Computed values

Task: estimate the DFT-PBEsol result for the (10-10) surface of delta′-NbN (P63/mmc) (7.7 Å film).
Answer: surface energy σ 2.52 J/m2

Q: What does WC give for the (101̄0) surface of hexagonal NZr (P6₃/mmc) (slab thickness = 8.2 Å) (remark: doubtful: it includes the strain energy of another functional's geometry)?
A: The surface energy σ is 1.74 J/m2.

Task: estimate the MS2 result for the (11-20) surface of AlB2P3 (P3m1) (8.5 Å film) (remark: doubtful: it includes the strain energy of another functional's geometry).
Answer: surface energy σ 0.96 J/m2

Q: What does DFT-PBE give for the (110) surface of fluorite-type Al₂Cu (Fm3̄m) (slab thickness = 8.2 Å)?
A: The surface energy σ is 1.29 J/m2.

Q: What does DFT (LDA) give for the (010) surface of monoclinic GeNi₂Si (P2₁/m) (slab thickness = 8.4 Å) (remark: doubtful: it includes the strain energy of another functional's geometry)?
A: The surface energy σ is 2.06 J/m2.

Task: estimate the PET-MAD-S 1.6 (machine-learned potential) result for the (001) surface of S-phase Al₂CuMg (slab thickness = 10.7 Å).
Answer: surface energy σ 1.56 J/m2

Q: What does EAM (force field) give for the (100) surface of monoclinic Cu₅Ni₂ (C2/m) (slab thickness = 7.9 Å)?
A: The surface energy σ is 2.55 J/m2.

Task: estimate the PET-OMat-S (machine-learned potential) result for the (110) surface of tetragonal CrN₂Ti (P4/mmm) (slab thickness = 6.2 Å).
Answer: surface energy σ 0.92 J/m2

Task: estimate the DFT-PBE result for the (110) surface of RuNiAl2 (P4/mmm) (6.3 Å film) (remark: doubtful: it includes the strain energy of another functional's geometry).
Answer: surface energy σ 1.90 J/m2

Q: What does MACE-MPA-0 (machine-learned potential) give for the (100) surface of tetragonal CuLaOSe (P4/nmm) (slab thickness = 8.0 Å)?
A: The surface energy σ is 0.71 J/m2.

Task: estimate the DFT-PBEsol result for the (110) surface of rock-salt ZnO (Fm-3m) (7.5 Å film).
Answer: surface energy σ 1.68 J/m2

Task: estimate the DFT (r2SCAN) result for the (111) surface of Cu3Au-type Pt₃V (slab thickness = 11.3 Å).
Answer: surface energy σ 1.93 J/m2

Task: estimate the vdW-DF-cx result for the (001) surface of face-centered tetragonal In (slab thickness = 11.2 Å) (remark: doubtful: it includes the strain energy of another functional's geometry).
Answer: surface energy σ 0.59 J/m2
In the lab, In (I4/mmm) shows a mean surface energy of 0.63 J/m² (generally measured just below melting point).

Task: estimate the vdW-DF2 result for the (112̄0) surface of trigonal Al₃As₂Sb (P3m1) (slab thickness = 8.3 Å) (remark: doubtful: it includes the strain energy of another functional's geometry).
Answer: surface energy σ 0.60 J/m2

Q: What does DFT-PBEsol give for the (110) surface of tetragonal GeSeSnTe (P4mm) (slab thickness = 8.9 Å)?
A: The surface energy σ is 0.26 J/m2.

Task: estimate the DFT (r2SCAN) result for the (010) surface of monoclinic NiPtRu₂ (Cm) (slab thickness = 6.6 Å) (remark: doubtful: it includes the strain energy of another functional's geometry).
Answer: surface energy σ 2.68 J/m2